{"formula": "CaBe6", "sg": "Pm-3m, #221", "xc": "PBE", "crystallographic density D_x [g/cm3]": 1.33, "formation energy with respect to competing phases [meV/atom]": 903, "cohesive energy E_c [eV/atom]": 2.66, "N(E_F) [per eV per atom]": 0.57}